Relaxed structures from a DFT study of interstitial F at the Si core of the 90° Shockley partial in SiC (F-43m)

They can include metastable forms and reference structures, such as a clean host or a free molecule. Learned potentials proposed many of the starting structures, and made any amorphous part.

The defect in the dipole's cell (C288FSi288, net moment 1 μB), relaxed in r2SCAN:
577
Lattice="15.0888 -15.1411 0.0158 16.9147 15.1411 -0.0209 0 0 12.3218" pbc="T T T"
C 12.05 -10.411 0.011
Si 13.832 -9.775 0.01
C 8.442 -7.874 0.018
C 13.821 -7.879 0.008
Si 15.607 -7.252 0.007
Si 20.903 -7.257 0.005
Si 10.239 -7.23 0.007
C 15.646 -5.361 0.006
C 20.927 -5.383 0.007
Si 22.699 -4.791 0.024
Si 6.589 -4.692 0.011
Si 12.089 -4.708 0.004
Si 17.434 -4.733 0.004
C 22.754 -2.904 0.024
C 27.84 -2.922 0.006
C 6.496 -2.809 0.005
C 12.204 -2.811 0.003
C 17.546 -2.844 0
Si 2.851 -2.196 0.006
Si 14.05 -2.191 0.003
C 2.567 -0.31 0.011
F 9.856 -0.336 0.005
C 14.337 -0.307 0.005
Si 5.913 0.358 0.007
Si 11.232 0.461 0.01
C 16.293 2.214 -0.002
C 27.263 2.159 0.004
Si 18.093 2.845 -0.006
Si 29.038 2.833 -0.008
Si 12.833 2.884 -0.002
C 12.859 4.745 0.004
C 18.158 4.735 0
C 23.551 4.687 0.028
Si 25.352 5.338 0.005
Si 9.336 5.368 -0.007
Si 14.628 5.369 0.002
Si 19.953 5.357 0.004
C 9.336 7.226 0.001
C 14.629 7.245 0.006
C 19.964 7.253 0.002
Si 11.099 7.841 0.021
Si 16.395 7.883 -0.001
Si 21.752 7.889 0.006
C 11.078 9.705 0.047
C 16.353 9.769 -0.005
C 21.72 9.787 -0.004
Si 12.822 10.349 0.005
Si 18.117 10.405 -0.009
C 18.012 12.293 -0.018
Si 23.548 2.76 0.065
Si 24.523 -2.327 0.169
C 25.056 -0.502 0.604
C 26.588 -0.496 1.315
C 13.043 -12.934 1.546
Si 14.804 -12.294 1.549
C 14.732 -10.404 1.549
C 20.019 -10.365 1.537
Si 16.5 -9.77 1.548
C 11.129 -7.88 1.549
C 16.489 -7.883 1.546
C 21.771 -7.884 1.542
Si 18.259 -7.251 1.546
Si 12.928 -7.249 1.549
C 18.293 -5.369 1.544
C 7.543 -5.294 1.547
C 12.967 -5.346 1.548
Si 20.068 -4.755 1.547
Si 9.36 -4.651 1.519
Si 14.775 -4.727 1.546
C 20.154 -2.87 1.54
C 14.889 -2.834 1.548
C 9.397 -2.729 1.473
Si 16.708 -2.203 1.54
Si 11.333 -2.145 1.527
C 22.179 -0.382 1.489
C 16.96 -0.317 1.529
Si 18.78 0.312 1.499
Si 30.162 0.312 1.509
C 3.237 2.229 1.533
C 13.659 2.223 1.544
C 18.971 2.201 1.529
C 8.427 2.331 1.51
Si 20.803 2.807 1.533
Si 4.962 2.907 1.522
Si 10.188 2.89 1.538
Si 15.439 2.853 1.541
C 15.497 4.736 1.542
C 20.849 4.712 1.543
C 26.243 4.672 1.539
C 10.213 4.754 1.536
Si 6.687 5.401 1.518
Si 11.98 5.363 1.546
Si 17.277 5.368 1.54
C 17.286 7.256 1.54
C 22.666 7.256 1.549
Si 13.742 7.864 1.547
Si 19.066 7.889 1.54
C 13.707 9.741 1.548
C 19.029 9.782 1.535
Si 15.455 10.391 1.536
Si 20.806 10.426 1.533
C 15.36 12.277 1.523
Si 17.097 12.929 1.522
C 16.871 14.821 1.516
Si 11.129 -9.798 1.552
Si 23.543 -7.301 1.552
Si 7.542 -7.225 1.559
C 23.541 -5.452 1.56
Si 25.29 -4.844 1.625
C 3.794 -2.826 1.553
Si 21.929 -2.274 1.554
Si 26.963 -2.332 1.554
Si 5.566 -2.142 1.556
C 5.18 -0.277 1.581
C 11.789 -0.272 1.586
Si 3.406 0.335 1.556
Si 13.551 0.336 1.575
Si 8.131 0.509 1.598
Si 26.268 2.731 1.551
Si 22.656 5.333 1.567
C 11.983 7.228 1.556
C 25.263 -3 1.713
C 24.386 2.109 1.656
Si 23.925 0.232 1.868
C 9.124 -0.282 2.986
C 29.269 -0.337 3.01
Si 21.351 0.269 3.019
Si 27.397 0.265 2.963
C 15.702 -12.925 3.089
Si 17.452 -12.285 3.092
C 12.046 -10.418 3.089
C 17.387 -10.401 3.089
Si 13.83 -9.779 3.088
Si 19.143 -9.76 3.087
C 8.441 -7.878 3.097
C 13.821 -7.883 3.087
C 19.128 -7.888 3.086
Si 15.607 -7.255 3.086
Si 20.892 -7.275 3.085
Si 10.235 -7.225 3.087
C 15.648 -5.365 3.084
C 20.904 -5.418 3.086
C 10.255 -5.297 3.078
Si 22.67 -4.85 3.093
Si 12.08 -4.699 3.087
Si 17.434 -4.736 3.084
Si 6.646 -4.63 3.089
C 22.679 -3.023 3.089
C 27.844 -2.907 3.102
C 12.167 -2.797 3.094
C 17.543 -2.848 3.08
C 6.634 -2.657 3.083
Si 2.85 -2.198 3.087
Si 14.034 -2.192 3.091
Si 19.333 -2.224 3.077
Si 8.599 -2.111 3.052
C 2.588 -0.309 3.092
C 14.325 -0.311 3.118
C 19.561 -0.335 3.057
Si 0.801 0.323 3.074
Si 16.128 0.323 3.087
Si 10.874 0.36 3.082
Si 6.063 0.504 3.09
C 11.019 2.238 3.074
C 16.295 2.211 3.078
C 21.665 2.158 3.096
C 27.239 2.165 3.064
C 5.82 2.358 3.068
Si 18.096 2.842 3.073
Si 29.027 2.822 3.06
Si 12.794 2.854 3.081
Si 7.562 2.981 3.05
C 12.846 4.731 3.085
C 18.162 4.736 3.078
C 23.547 4.685 3.128
C 7.572 4.821 3.062
Si 25.352 5.334 3.087
Si 9.343 5.39 3.075
Si 14.619 5.361 3.083
Si 19.959 5.36 3.082
C 9.339 7.244 3.082
C 14.626 7.241 3.086
C 19.975 7.266 3.079
Si 11.105 7.841 3.102
Si 16.393 7.881 3.081
Si 21.77 7.909 3.084
C 11.089 9.693 3.129
C 16.353 9.767 3.076
C 21.757 9.833 3.074
Si 12.823 10.354 3.094
Si 18.116 10.405 3.072
C 18.012 12.293 3.064
Si 14.458 12.915 3.055
Si 23.536 2.76 3.185
Si 24.359 -2.351 3.266
C 23.85 -0.516 3.729
C 22.314 -0.504 4.404
Si 8.156 0.514 4.361
C 26.731 -0.381 4.547
C 13.03 -12.937 4.622
Si 14.8 -12.299 4.627
C 14.729 -10.407 4.629
C 20.025 -10.364 4.635
Si 11.147 -9.776 4.63
Si 16.498 -9.774 4.628
C 11.138 -7.868 4.626
C 16.486 -7.887 4.627
C 21.774 -7.876 4.629
Si 18.257 -7.255 4.625
Si 23.546 -7.289 4.64
Si 7.542 -7.225 4.637
Si 12.934 -7.245 4.625
C 18.289 -5.377 4.624
C 23.544 -5.434 4.645
C 7.546 -5.292 4.632
C 12.972 -5.348 4.622
Si 20.062 -4.768 4.624
Si 9.364 -4.66 4.633
Si 14.778 -4.73 4.624
C 20.142 -2.895 4.62
C 3.805 -2.824 4.62
C 14.894 -2.842 4.622
C 9.405 -2.735 4.643
Si 21.912 -2.331 4.611
Si 26.957 -2.274 4.631
Si 16.708 -2.205 4.62
Si 5.576 -2.135 4.618
C 5.207 -0.27 4.63
C 16.959 -0.32 4.62
Si 3.436 0.338 4.621
Si 13.451 0.338 4.649
Si 18.759 0.315 4.602
Si 30.142 0.31 4.57
C 3.249 2.23 4.617
C 13.643 2.22 4.622
C 18.958 2.206 4.616
C 8.438 2.336 4.577
Si 15.43 2.846 4.618
Si 20.783 2.822 4.621
Si 26.337 2.81 4.637
Si 4.975 2.905 4.62
Si 10.197 2.907 4.612
C 15.495 4.734 4.621
C 20.842 4.723 4.627
C 26.277 4.716 4.622
C 10.216 4.768 4.615
Si 22.649 5.345 4.649
Si 6.691 5.408 4.609
Si 11.984 5.369 4.629
Si 17.277 5.366 4.619
C 11.986 7.233 4.64
C 17.289 7.256 4.619
C 22.663 7.264 4.63
Si 13.746 7.865 4.628
Si 19.069 7.889 4.619
C 13.713 9.739 4.628
C 19.033 9.783 4.612
Si 15.457 10.395 4.615
Si 20.812 10.428 4.612
C 15.362 12.284 4.601
Si 17.101 12.932 4.601
C 16.871 14.824 4.584
Si 25.3 -4.831 4.684
C 25.277 -2.978 4.739
Si 11.302 -2.148 4.653
C 11.594 -0.265 4.687
C 24.557 2.143 4.74
Si 24.989 0.259 4.953
C 7.829 -0.282 6.035
Si 21.527 0.259 6.046
Si 8.322 -2.137 6.12
C 19.654 -0.339 6.098
C 29.351 -0.34 6.124
Si 16.115 0.323 6.148
Si 27.562 0.264 6.081
C 21.698 2.159 6.137
C 5.87 2.259 6.149
Si 7.584 2.939 6.127
C 7.575 4.793 6.142
C 18.026 12.302 6.143
Si 14.464 12.907 6.142
C 15.703 -12.925 6.167
Si 17.453 -12.286 6.169
C 12.05 -10.411 6.172
C 17.39 -10.397 6.168
Si 13.832 -9.776 6.17
Si 19.143 -9.744 6.166
C 8.442 -7.873 6.178
C 13.821 -7.881 6.167
C 19.134 -7.869 6.167
Si 15.607 -7.254 6.167
Si 20.903 -7.254 6.168
Si 10.24 -7.234 6.169
C 15.648 -5.364 6.165
C 20.927 -5.381 6.17
C 10.272 -5.323 6.159
Si 22.7 -4.791 6.185
Si 6.598 -4.686 6.172
Si 12.092 -4.713 6.163
Si 17.436 -4.735 6.164
C 22.755 -2.904 6.185
C 27.841 -2.919 6.168
C 6.523 -2.796 6.165
C 12.203 -2.822 6.16
C 17.548 -2.847 6.158
Si 2.872 -2.191 6.167
Si 14.044 -2.198 6.16
Si 19.346 -2.221 6.151
C 2.625 -0.304 6.174
C 14.316 -0.315 6.157
Si 0.809 0.323 6.154
Si 6.047 0.365 6.167
C 16.288 2.212 6.157
C 27.263 2.16 6.166
C 11.074 2.345 6.161
Si 18.09 2.845 6.154
Si 23.548 2.76 6.225
Si 29.038 2.833 6.154
Si 12.829 2.896 6.163
C 18.157 4.735 6.161
C 23.55 4.687 6.189
C 12.869 4.762 6.168
Si 25.351 5.338 6.166
Si 9.342 5.386 6.155
Si 14.632 5.377 6.164
Si 19.953 5.358 6.165
C 9.339 7.239 6.162
C 14.636 7.254 6.167
C 19.967 7.257 6.163
Si 11.102 7.849 6.182
Si 16.4 7.889 6.16
Si 21.755 7.894 6.167
C 11.079 9.711 6.209
C 16.36 9.775 6.156
C 21.729 9.796 6.157
Si 12.824 10.353 6.166
Si 18.124 10.412 6.152
Si 24.523 -2.326 6.33
Si 10.92 0.499 6.301
C 25.056 -0.502 6.765
Si 8.825 0.507 7.391
C 26.587 -0.495 7.476
C 9.416 -2.721 7.63
C 22.179 -0.382 7.65
C 13.045 -12.933 7.705
Si 14.807 -12.294 7.707
C 14.733 -10.404 7.708
C 20.025 -10.367 7.696
Si 11.129 -9.798 7.714
Si 16.501 -9.77 7.708
C 11.129 -7.88 7.711
C 16.489 -7.883 7.707
C 21.773 -7.884 7.705
Si 12.929 -7.252 7.709
Si 18.259 -7.251 7.707
Si 23.544 -7.299 7.716
Si 7.544 -7.222 7.721
C 23.541 -5.45 7.722
C 12.97 -5.352 7.707
C 18.293 -5.369 7.705
C 7.549 -5.287 7.71
Si 20.068 -4.754 7.709
Si 9.368 -4.652 7.68
Si 14.776 -4.731 7.705
C 20.154 -2.869 7.701
C 3.818 -2.81 7.714
C 14.894 -2.84 7.701
Si 21.929 -2.274 7.715
Si 26.963 -2.331 7.715
Si 16.712 -2.204 7.695
Si 5.604 -2.137 7.726
Si 11.349 -2.15 7.686
C 11.781 -0.3 7.738
C 16.974 -0.319 7.672
Si 3.47 0.345 7.716
Si 13.529 0.327 7.709
Si 18.787 0.312 7.652
Si 30.166 0.313 7.666
C 3.252 2.231 7.692
C 13.658 2.219 7.701
C 18.974 2.201 7.686
C 8.449 2.321 7.651
Si 26.267 2.732 7.712
Si 20.804 2.808 7.693
Si 4.975 2.904 7.681
Si 10.202 2.946 7.694
Si 15.437 2.851 7.7
C 15.5 4.737 7.703
C 20.851 4.713 7.703
C 26.242 4.672 7.7
C 10.22 4.793 7.705
Si 22.657 5.335 7.728
Si 6.692 5.401 7.68
Si 11.989 5.378 7.707
Si 17.279 5.37 7.701
C 11.988 7.24 7.719
C 17.29 7.26 7.702
C 22.667 7.259 7.71
Si 13.746 7.871 7.708
Si 19.071 7.894 7.701
C 13.71 9.747 7.709
C 19.037 9.79 7.696
Si 15.458 10.395 7.696
Si 20.817 10.436 7.696
C 15.364 12.28 7.682
Si 17.102 12.931 7.68
C 16.878 14.822 7.667
Si 25.29 -4.842 7.787
C 5.321 -0.252 7.761
C 24.386 2.11 7.816
C 25.262 -2.998 7.875
Si 23.925 0.233 8.03
C 9.121 -0.263 9.136
Si 27.396 0.265 9.121
C 15.703 -12.925 9.246
Si 17.452 -12.284 9.249
C 12.047 -10.418 9.25
C 17.387 -10.4 9.247
Si 13.83 -9.779 9.248
Si 19.142 -9.76 9.244
C 13.821 -7.883 9.248
C 19.128 -7.888 9.246
Si 15.606 -7.255 9.247
Si 20.892 -7.276 9.247
Si 10.235 -7.222 9.25
C 15.647 -5.364 9.246
C 20.903 -5.418 9.249
C 10.257 -5.292 9.241
Si 12.085 -4.705 9.246
Si 17.434 -4.734 9.244
C 12.184 -2.812 9.246
C 17.543 -2.846 9.24
Si 2.853 -2.196 9.244
Si 14.049 -2.192 9.24
Si 19.333 -2.222 9.238
Si 8.61 -2.09 9.209
C 2.595 -0.307 9.229
C 14.379 -0.314 9.23
C 19.561 -0.334 9.216
C 29.269 -0.336 9.165
Si 0.803 0.323 9.221
Si 16.157 0.323 9.226
Si 21.352 0.27 9.179
C 11.025 2.237 9.226
C 16.305 2.213 9.234
C 27.239 2.165 9.224
C 5.813 2.351 9.234
Si 18.102 2.844 9.231
Si 29.027 2.822 9.219
Si 7.57 2.941 9.196
Si 12.801 2.855 9.237
C 12.849 4.733 9.245
C 18.165 4.738 9.238
C 7.574 4.796 9.215
Si 25.352 5.335 9.248
Si 9.338 5.389 9.242
Si 14.621 5.362 9.243
Si 19.961 5.362 9.243
C 9.336 7.243 9.249
C 14.627 7.242 9.246
C 19.977 7.268 9.241
Si 16.394 7.882 9.241
Si 21.771 7.912 9.246
C 16.354 9.768 9.237
C 21.759 9.835 9.237
Si 18.118 10.407 9.233
C 18.014 12.295 9.222
Si 14.459 12.915 9.214
C 8.442 -7.876 9.258
Si 22.669 -4.85 9.255
Si 6.65 -4.627 9.257
C 22.678 -3.023 9.251
C 27.844 -2.907 9.262
C 6.641 -2.658 9.254
Si 10.918 0.349 9.251
C 21.666 2.159 9.256
Si 23.537 2.761 9.345
C 23.548 4.686 9.289
Si 11.104 7.841 9.265
C 11.088 9.693 9.291
Si 12.823 10.354 9.255
Si 24.359 -2.351 9.428
Si 6.003 0.499 9.37
C 23.849 -0.516 9.891
Si 8.07 0.505 10.487
C 22.312 -0.503 10.565
C 26.732 -0.382 10.707
Si 30.139 0.309 10.725
C 8.424 2.315 10.737
C 16.866 14.823 10.733
C 13.028 -12.937 10.781
Si 14.798 -12.299 10.785
C 14.728 -10.407 10.789
C 20.019 -10.363 10.794
Si 11.147 -9.775 10.791
Si 16.497 -9.773 10.788
C 11.139 -7.866 10.787
C 16.485 -7.886 10.788
C 21.774 -7.885 10.788
Si 18.256 -7.255 10.786
Si 23.544 -7.292 10.803
Si 7.543 -7.223 10.799
Si 12.934 -7.244 10.788
C 18.288 -5.375 10.786
C 23.543 -5.436 10.808
C 7.547 -5.291 10.796
C 12.973 -5.346 10.785
Si 20.061 -4.768 10.786
Si 25.299 -4.832 10.846
Si 14.778 -4.727 10.785
Si 9.362 -4.643 10.796
C 20.14 -2.893 10.782
C 3.789 -2.832 10.781
C 14.895 -2.836 10.783
C 9.402 -2.712 10.806
Si 21.911 -2.33 10.773
Si 26.957 -2.275 10.792
Si 16.711 -2.201 10.781
Si 5.555 -2.143 10.785
Si 11.338 -2.148 10.797
C 5.108 -0.284 10.804
C 11.792 -0.275 10.761
C 16.964 -0.316 10.779
Si 3.375 0.335 10.788
Si 13.564 0.336 10.753
Si 18.762 0.317 10.763
C 3.234 2.23 10.779
C 13.664 2.223 10.776
C 18.961 2.207 10.777
Si 20.784 2.822 10.781
Si 26.337 2.81 10.797
Si 4.959 2.911 10.781
Si 10.181 2.878 10.758
Si 15.445 2.852 10.775
C 10.212 4.746 10.778
C 15.499 4.736 10.782
C 20.844 4.723 10.788
C 26.278 4.716 10.783
Si 22.65 5.346 10.81
Si 6.691 5.394 10.764
Si 11.978 5.359 10.786
Si 17.28 5.367 10.78
C 11.982 7.225 10.8
C 17.288 7.255 10.78
C 22.664 7.264 10.791
Si 13.742 7.86 10.788
Si 19.067 7.887 10.781
C 13.71 9.735 10.788
C 19.029 9.779 10.773
Si 15.455 10.392 10.775
Si 20.806 10.423 10.774
C 15.359 12.282 10.76
Si 17.097 12.93 10.758
C 25.277 -2.98 10.901
C 24.558 2.143 10.901
Si 24.989 0.259 11.114
C 7.656 -0.251 12.23
Si 21.524 0.26 12.209
Si 27.562 0.263 12.242
C 15.692 -12.926 12.328
Si 17.442 -12.284 12.332
C 17.385 -10.396 12.329
Si 19.139 -9.743 12.327
C 19.133 -7.869 12.327
C 10.27 -5.316 12.32
Si 19.345 -2.22 12.314
Si 8.278 -2.104 12.292
C 19.649 -0.337 12.264
C 29.352 -0.34 12.284
Si 0.78 0.32 12.314
Si 16.128 0.325 12.316
C 21.697 2.159 12.299
C 5.838 2.259 12.311
C 11.056 2.273 12.313
Si 7.565 2.92 12.285
C 7.567 4.779 12.302
Si 14.463 12.905 12.302
